| compound | case | theory | remark | ε(+2/+1) − E_VBM, In0.5Ga0.5As [eV] |
|---|---|---|---|---|
| V_O + 2H defect close to the Al2O3/In0.5Ga0.5As(110) interface | within the amorphous Al2O3 network, 0.3 Å beyond interface 1, where the upper (110) surface of In0.5Ga0.5As joins it | HSE06 | one site in one model; one charge is only metastable; includes a wider rearrangement of the stack; this method missed its lab check | 2.08 |